Calculated properties

Calculations on Y2Co(SO4)2(TeO3)2 (P-1, No. 2) with r²SCAN+U shifted to the HSE06 gap yield an onset of direct absorption at 1 per μm of 5.04 eV, a calculated onset above band gap of 0.45 eV, an onset of direct absorption at 10 per μm of 5.87 eV, a direct absorption at 589 nm of 0.00 per μm and an efficiency of an ideal solar cell 0.5 μm thick by direct absorption of 0.0 %.
With r²SCAN+rVV10 shifted to the HSE06 gap, we obtain for MgMnSe2 (Pna21, No. 33) an onset of direct absorption at 1 per μm of 3.59 eV, a calculated onset above band gap of 0.06 eV, an onset of direct absorption at 10 per μm of 3.90 eV, a direct absorption at 589 nm of 0.00 per μm and an efficiency of an ideal solar cell 0.5 μm thick by direct absorption of 0.9 %.
With r²SCAN+rVV10 shifted to the HSE06 gap, we obtain for LiSnBr3 (Cmc21, No. 36) an onset of direct absorption at 1 per μm of 3.65 eV, a calculated onset above band gap of 0.10 eV, an onset of direct absorption at 10 per μm of 3.94 eV, a direct absorption at 589 nm of 0.00 per μm and an efficiency of an ideal solar cell 0.5 μm thick by direct absorption of 0.7 %.
Calculations on RbH2BrF8 (C2/m, No. 12) with r²SCAN shifted to the HSE06 gap yield an onset of direct absorption at 1 per μm of 5.10 eV, a calculated onset above band gap of 0.04 eV, an onset of direct absorption at 10 per μm of 5.10 eV, a direct absorption at 589 nm of 0.00 per μm and an efficiency of an ideal solar cell 0.5 μm thick by direct absorption of 0.0 %.
With r²SCAN+rVV10 shifted to the HSE06 gap, we obtain for C10H16FeN6O2 (Cc) an onset of direct absorption at 1 per μm of 3.55 eV, a calculated onset above band gap of 0.00 eV, an onset of direct absorption at 10 per μm of 3.63 eV, a direct absorption at 589 nm of 0.00 per μm and an efficiency of an ideal solar cell 0.5 μm thick by direct absorption of 1.1 %.
Calculations on BaNpCl6 (R-3, No. 148) with r²SCAN+rVV10 shifted to the HSE06 gap yield an onset of direct absorption at 1 per μm of 3.71 eV, a calculated onset above band gap of 0.11 eV, an onset of direct absorption at 10 per μm of 4.82 eV, a direct absorption at 589 nm of 0.00 per μm and an efficiency of an ideal solar cell 0.5 μm thick by direct absorption of 0.3 %.
Calculations on C16H12K2O6 (P21/c, No. 14) with r²SCAN+rVV10 shifted to the HSE06 gap yield an onset of direct absorption at 1 per μm of 4.71 eV, a calculated onset above band gap of 0.00 eV, an onset of direct absorption at 10 per μm of 4.72 eV, a direct absorption at 589 nm of 0.00 per μm and an efficiency of an ideal solar cell 0.5 μm thick by direct absorption of 0.0 %.
With r²SCAN+rVV10 shifted to the HSE06 gap, we obtain for C10H11FeN4O3S (P-1, No. 2) an onset of direct absorption at 1 per μm of 3.39 eV, a calculated onset above band gap of 0.00 eV, an onset of direct absorption at 10 per μm of 3.42 eV, a direct absorption at 589 nm of 0.00 per μm and an efficiency of an ideal solar cell 0.5 μm thick by direct absorption of 1.7 %.
With r²SCAN+U shifted to the HSE06 gap, we obtain for ScIn2CrO6 (R3) an onset of direct absorption at 1 per μm of 4.34 eV, a calculated onset above band gap of 0.75 eV, an onset of direct absorption at 10 per μm of 4.92 eV, a direct absorption at 589 nm of 0.00 per μm and an efficiency of an ideal solar cell 0.5 μm thick by direct absorption of 0.0 %.
Calculations on C14H12N2O5 (P-1) with r²SCAN+rVV10 shifted to the HSE06 gap yield an onset of direct absorption at 1 per μm of 3.13 eV, a calculated onset above band gap of 0.02 eV, an onset of direct absorption at 10 per μm of 3.16 eV, a direct absorption at 589 nm of 0.00 per μm and an efficiency of an ideal solar cell 0.5 μm thick by direct absorption of 3.2 %.
Calculations on C18H14BrN (P1) with r²SCAN+rVV10 shifted to the HSE06 gap yield an onset of direct absorption at 1 per μm of 3.95 eV, a calculated onset above band gap of 0.03 eV, an onset of direct absorption at 10 per μm of 3.95 eV, a direct absorption at 589 nm of 0.00 per μm and an efficiency of an ideal solar cell 0.5 μm thick by direct absorption of 0.0 %.
With r²SCAN+rVV10 shifted to the HSE06 gap, we obtain for NaBa4Ge3S10Cl (P63) an onset of direct absorption at 1 per μm of 3.45 eV, a calculated onset above band gap of 0.43 eV, an onset of direct absorption at 10 per μm of 4.27 eV, a direct absorption at 589 nm of 0.00 per μm and an efficiency of an ideal solar cell 0.5 μm thick by direct absorption of 2.2 %.
Calculations on PbHF3 (P21/m, No. 11) with r²SCAN shifted to the HSE06 gap yield an onset of direct absorption at 1 per μm of 6.24 eV, a calculated onset above band gap of 0.39 eV, an onset of direct absorption at 10 per μm of 6.59 eV, a direct absorption at 589 nm of 0.00 per μm and an efficiency of an ideal solar cell 0.5 μm thick by direct absorption of 0.0 %.
With r²SCAN+rVV10 shifted to the HSE06 gap, we obtain for NaTl2AsCl6 (R-3, No. 148) an onset of direct absorption at 1 per μm of 4.18 eV, a calculated onset above band gap of 0.11 eV, an onset of direct absorption at 10 per μm of 4.31 eV, a direct absorption at 589 nm of 0.00 per μm and an efficiency of an ideal solar cell 0.5 μm thick by direct absorption of 0.0 %.
Calculations on NaAgPuCl5 (C2/c) with r²SCAN+rVV10 shifted to the HSE06 gap yield an onset of direct absorption at 1 per μm of 3.57 eV, a calculated onset above band gap of 0.19 eV, an onset of direct absorption at 10 per μm of 5.90 eV, a direct absorption at 589 nm of 0.00 per μm and an efficiency of an ideal solar cell 0.5 μm thick by direct absorption of 0.9 %.
Calculations on AcCoF6 (C2/m, No. 12) with r²SCAN+U shifted to the HSE06 gap yield an onset of direct absorption at 1 per μm of 4.30 eV, a calculated onset above band gap of 0.09 eV, an onset of direct absorption at 10 per μm of 5.01 eV, a direct absorption at 589 nm of 0.00 per μm and an efficiency of an ideal solar cell 0.5 μm thick by direct absorption of 0.0 %.
With r²SCAN+U shifted to the HSE06 gap, we obtain for Mg2CrTaO6 (P21/m, No. 11) an onset of direct absorption at 1 per μm of 4.60 eV, a calculated onset above band gap of 0.66 eV, an onset of direct absorption at 10 per μm of 4.80 eV, a direct absorption at 589 nm of 0.00 per μm and an efficiency of an ideal solar cell 0.5 μm thick by direct absorption of 0.0 %.
Calculations on Ba2LaV3O11 (P21/c, No. 14) with r²SCAN shifted to the HSE06 gap yield an onset of direct absorption at 1 per μm of 5.17 eV, a calculated onset above band gap of 0.04 eV, an onset of direct absorption at 10 per μm of 5.27 eV, a direct absorption at 589 nm of 0.00 per μm and an efficiency of an ideal solar cell 0.5 μm thick by direct absorption of 0.0 %.
Calculations on Cs3Rb2PuF9 (P-3m1, No. 164) with r²SCAN shifted to the HSE06 gap yield an onset of direct absorption at 1 per μm of 5.10 eV, a calculated onset above band gap of 1.15 eV, an onset of direct absorption at 10 per μm of 7.74 eV, a direct absorption at 589 nm of 0.00 per μm and an efficiency of an ideal solar cell 0.5 μm thick by direct absorption of 0.0 %.
With r²SCAN+U shifted to the HSE06 gap, we obtain for CdVO3 (Pnma, No. 62) an onset of direct absorption at 1 per μm of 2.91 eV, a calculated onset above band gap of 0.09 eV, an onset of direct absorption at 10 per μm of 3.93 eV, a direct absorption at 589 nm of 0.00 per μm and an efficiency of an ideal solar cell 0.5 μm thick by direct absorption of 5.4 %.
Calculations on Na2Cd2TeO6 (C2/m, No. 12) with r²SCAN shifted to the HSE06 gap yield an onset of direct absorption at 1 per μm of 3.98 eV, a calculated onset above band gap of 0.84 eV, an onset of direct absorption at 10 per μm of 4.77 eV, a direct absorption at 589 nm of 0.00 per μm and an efficiency of an ideal solar cell 0.5 μm thick by direct absorption of 0.4 %.
With r²SCAN shifted to the HSE06 gap, we obtain for Rb4GeO4 (P21/c, No. 14) an onset of direct absorption at 1 per μm of 4.79 eV, a calculated onset above band gap of 0.59 eV, an onset of direct absorption at 10 per μm of 5.55 eV, a direct absorption at 589 nm of 0.00 per μm and an efficiency of an ideal solar cell 0.5 μm thick by direct absorption of 0.0 %.
With r²SCAN+rVV10 shifted to the HSE06 gap, we obtain for (NH4)2SrFe(CN)6·2H2O (C2/c, No. 15) an onset of direct absorption at 1 per μm of 6.03 eV, a calculated onset above band gap of 0.15 eV, an onset of direct absorption at 10 per μm of 6.10 eV, a direct absorption at 589 nm of 0.00 per μm and an efficiency of an ideal solar cell 0.5 μm thick by direct absorption of 0.0 %.
With r²SCAN+rVV10 shifted to the HSE06 gap, we obtain for C18H20N2 (P21/c) an onset of direct absorption at 1 per μm of 4.34 eV, a calculated onset above band gap of 0.03 eV, an onset of direct absorption at 10 per μm of 4.51 eV, a direct absorption at 589 nm of 0.00 per μm and an efficiency of an ideal solar cell 0.5 μm thick by direct absorption of 0.0 %.